compound  symmetry  functional  remark  energy relative to the C2 phase [meV per atom]
Se2 Te1  Cmmm  PET-MAD-S 1.6 (machine-learned potential)  doubtful: it includes the strain energy of another functional's geometry  59.20